amorphous InGaZnO4, O atom (bonded to 1 In and 3 Zn; 3.68 Å from the defect) at interstitial H (charge -1; as a hydroxyl; nearest metals Ga at 2.3 Å, Ga at 2.5 Å, Zn at 2.8 Å, In at 2.9 Å and In at 3.0 Å)
functional: LAK on r2SCAN geometries
remark: such values missed their lab check; a learned potential made the glass; it may ionize in a larger cell; metals trap two of the electrons, and in HSE06 such forms are almost never as stable as charge +1; includes a lasting rearrangement of the glass
oxygen-17 quadrupolar coupling C_Q: 1.79 MHz

polar Pca21 HfO2 containing 12.5 Y atoms per 100 cation sites and 3.12 compensating vacancies per 100 O sites (dopants successively filling adjacent cation sheets normal to [001]), unstressed Hf28Y4O62 supercell, single-domain, long axis labelled 1, positive 3 along the polarization relative to the fluorite parent phase
functional: DFT (LDA)
remark: not checked against measurements; a more distorted form of the stress-free polar phase is lower
piezo coefficient d33: -2.4 pm/V
piezo coefficient d31: -0.6 pm/V
piezo coefficient d32: -1.4 pm/V
piezo coefficient d15: 0.3 pm/V
piezo coefficient d24: 7.7 pm/V
d33,f of a substrate-clamped film along the c axis: -3.08 pm/V

non-crystalline In–Ga–Zn oxide with [In]:[Ga]:[Zn] = 1:3:6, In atom (neighbours O at 2.05, 2.21, 2.24 and 2.30 Å; H at 1.72 Å; nearest metal Zn at 3.02 Å; 1.72 Å from the defect) at an O vacancy holding two H (charge 0; as two H on metals; the missing O was bonded to 1 In, 1 Ga and 2 Zn; nearest metals Ga at 1.8 Å, Zn at 1.8 Å, Zn at 2.5 Å, In at 2.9 Å and Zn at 3.5 Å)
functional: DFT-r2SCAN
remark: not checked against measurements; a learned potential made the glass; includes a lasting rearrangement of the glass; with the core hole its sign may differ
initial-state chemical shift of the In 1s binding energy from its mean in the defect-free film: 0.36 eV
initial-state In 1s core-level binding energy shift relative to the same atom in the defect-free structure: 0.08 eV

dissociative ionization of gas-phase CoF2Cl by electron impact to give CoFCl⁺ + F + 2e⁻
functional: CCSD(T)//ωB97X-D3(BJ)
remark: not checked against measurements
thermochemical threshold at 0 K: 13.84 eV